DFT results

Formula & Space group & Case & Functional & Lattice constant a [Å] & Lattice constant c [Å] & Mean distance from the doped site to its 4 nearest neighbours [Å] & Change in volume per atom [%] \\
\hline
Al$_{3}$PSb$_{2}$ & I$\bar{4}$m2 & point defect Ge$_\text{P}$, 1 of 5 replaced & GGA-PBEsol & 4.213 & 17.79 & 2.516 & 0.913 \\